1. AgGaMgTe<sub>3</sub> [Cm, monoclinic]: Boltzmann equation in r2SCAN+rVV10 off-diagonal share of the phonon thermal conductivity at 300 K (r2SCAN including dispersion interactions) 3.11 %, max-to-min anisotropy ratio of the phonon thermal conductivity at 300 K from r²SCAN BTE calculations 1.50, smallest eigenvalue of the κ<sub>L</sub> tensor at 300 K (r2SCAN-BTE) 1.68 W m⁻¹ K⁻¹, mean relative phonon linewidth at 300 K (dispersion-corrected r2SCAN) 2.6 %, directionally averaged lattice thermal conductivity κ<sub>L</sub> at 300 K from the r2SCAN phonon BTE 1.98 W m⁻¹ K⁻¹
2. Ba<sub>2</sub>Li<sub>2</sub>S<sub>5</sub>Th [C2/m, monoclinic]: Boltzmann equation in r2SCAN+rVV10 off-diagonal share of the phonon thermal conductivity at 300 K (r2SCAN including dispersion interactions) 5.55 %, max-to-min anisotropy ratio of the phonon thermal conductivity at 300 K from r²SCAN BTE calculations 2.80, smallest eigenvalue of the κ<sub>L</sub> tensor at 300 K (r2SCAN-BTE) 1.28 W m⁻¹ K⁻¹, mean relative phonon linewidth at 300 K (dispersion-corrected r2SCAN) 2.5 %, directionally averaged lattice thermal conductivity κ<sub>L</sub> at 300 K from the r2SCAN phonon BTE 2.27 W m⁻¹ K⁻¹
3. AlSbTeZn [R3m, rhombohedral]: Boltzmann equation in r2SCAN+rVV10 off-diagonal share of the phonon thermal conductivity at 300 K (r2SCAN including dispersion interactions) 0.32 %, max-to-min anisotropy ratio of the phonon thermal conductivity at 300 K from r²SCAN BTE calculations 1.11, smallest eigenvalue of the κ<sub>L</sub> tensor at 300 K (r2SCAN-BTE) 15.23 W m⁻¹ K⁻¹, mean relative phonon linewidth at 300 K (dispersion-corrected r2SCAN) 0.7 %, directionally averaged lattice thermal conductivity κ<sub>L</sub> at 300 K from the r2SCAN phonon BTE 16.34 W m⁻¹ K⁻¹
4. LiMn3I8 [R-3m]: Boltzmann equation in r2SCAN+rVV10 off-diagonal share of the phonon thermal conductivity at 300 K (r2SCAN including dispersion interactions) 11.31 %, mean relative phonon linewidth at 300 K (dispersion-corrected r2SCAN) 6.9 %
5. CuGa<sub>3</sub>P<sub>2</sub>Se<sub>2</sub> [P-4m2, tetragonal]: Boltzmann equation in r2SCAN+rVV10 off-diagonal share of the phonon thermal conductivity at 300 K (r2SCAN including dispersion interactions) 0.85 %, max-to-min anisotropy ratio of the phonon thermal conductivity at 300 K from r²SCAN BTE calculations 1.88, smallest eigenvalue of the κ<sub>L</sub> tensor at 300 K (r2SCAN-BTE) 7.23 W m⁻¹ K⁻¹, mean relative phonon linewidth at 300 K (dispersion-corrected r2SCAN) 1.3 %, directionally averaged lattice thermal conductivity κ<sub>L</sub> at 300 K from the r2SCAN phonon BTE 11.47 W m⁻¹ K⁻¹
6. Au<sub>2</sub>BaS<sub>4</sub>Si [I222, orthorhombic]: Boltzmann equation in r2SCAN+rVV10 off-diagonal share of the phonon thermal conductivity at 300 K (r2SCAN including dispersion interactions) 4.25 %, max-to-min anisotropy ratio of the phonon thermal conductivity at 300 K from r²SCAN BTE calculations 3.68, smallest eigenvalue of the κ<sub>L</sub> tensor at 300 K (r2SCAN-BTE) 0.73 W m⁻¹ K⁻¹, mean relative phonon linewidth at 300 K (dispersion-corrected r2SCAN) 2.7 %, directionally averaged lattice thermal conductivity κ<sub>L</sub> at 300 K from the r2SCAN phonon BTE 1.61 W m⁻¹ K⁻¹
7. CuAlSnS4 [Imma]: Boltzmann equation in r2SCAN+rVV10 off-diagonal share of the phonon thermal conductivity at 300 K (r2SCAN including dispersion interactions) 3.50 %, max-to-min anisotropy ratio of the phonon thermal conductivity at 300 K from r²SCAN BTE calculations 1.12, smallest eigenvalue of the κ<sub>L</sub> tensor at 300 K (r2SCAN-BTE) 6.75 W m⁻¹ K⁻¹, mean relative phonon linewidth at 300 K (dispersion-corrected r2SCAN) 2.2 %, directionally averaged lattice thermal conductivity κ<sub>L</sub> at 300 K from the r2SCAN phonon BTE 7.18 W m⁻¹ K⁻¹
8. AgCuIn2Te2S2 [C2]: Boltzmann equation in r2SCAN+rVV10 off-diagonal share of the phonon thermal conductivity at 300 K (r2SCAN including dispersion interactions) 4.99 %, max-to-min anisotropy ratio of the phonon thermal conductivity at 300 K from r²SCAN BTE calculations 1.55, smallest eigenvalue of the κ<sub>L</sub> tensor at 300 K (r2SCAN-BTE) 1.28 W m⁻¹ K⁻¹, mean relative phonon linewidth at 300 K (dispersion-corrected r2SCAN) 3.3 %, directionally averaged lattice thermal conductivity κ<sub>L</sub> at 300 K from the r2SCAN phonon BTE 1.62 W m⁻¹ K⁻¹